Calculated properties

Calculations on the gas-phase reaction Al(CH3)I2 → AlI + CH3I with rev-vdW-DF2//PBE0-D3(BJ) (remark: the same calculation in ωB97M-V missed its lab check on main-group barriers) yield an activation enthalpy at 298 K (one step) of 329.9 kJ mol⁻¹.

With scalar-relativistic PBE0, we obtain for an isolated pair of neutral In and Lu atoms (lowest electronic state found, classical scattering by the repulsive part of the potential, by centre-of-mass energy) (remark: not checked against measurements) an elastic momentum-transfer cross section Qm at 100 eV of 5.42 Å², an elastic momentum-transfer cross section Qm at 300 eV of 3.44 Å², an elastic momentum-transfer cross section Qm at 1000 eV of 1.98 Å² and an elastic momentum-transfer cross section Qm at 3000 eV of 1.12 Å².

Calculations on an unsupported (001) nanosheet comprising 8 cationic layers of orthorhombic Pca21-Hf₀.₅Zr₀.₅O₂ (bulk P ∥ c, alternating Hf/Zr planes, unpassivated, faces labeled by P as cut) with r2SCAN+rVV10 (remark: not checked against measurements; the film left that phase as it relaxed, and what it became depends on the search) yield a bond length averaged over cation layer 7 counting inward from the face toward which the polarization points of 2.095 Å and a bond length averaged over cation layer 8 counting inward from the face toward which the polarization points of 2.040 Å.

With r2SCAN meta-GGA, we obtain for interstitial H at the coincidence interface of B20 CoSi(001) with Ru(0001) (one solute per 0.96 nm² of interface, lattice-matched at 5:15 surface cells with a 11.6° twist, mismatch strain of 2.5% and -1.4% taken up by Ru) (remark: not checked against measurements; an idealized interface, with no sites tried inside the Ru; the host has moments that may be an artifact; the interface was relaxed in a higher electronic state; the conductor would break within itself first) a free-surface segregation energy from an interstitial site in bulk CoSi (negative if bound) (solute on the Ru fracture surface) of -1.53 eV.